First-principles data

| formula | space group | method | remark | result |
|---|---|---|---|---|
| tetragonal Ta3CoTe | P4/nmm, #129 | r2SCAN+rVV10 | the magnetic order is undecided | magnetic moment 0.38 μB/atom |
| monoclinic Y2MgO2Br4 | P21/m, #11 | r²SCAN | - | bulk modulus 28 GPa |
| tetragonal CsTl2TaS4 | I-42m, #121 | r²SCAN | - | volume 31.9 Å³/atom |
| orthorhombic RbAgSm2S4 | Cmcm, #63 | GGA-PBE | 4f moments left out | magnetic moment 0.00 μB/atom |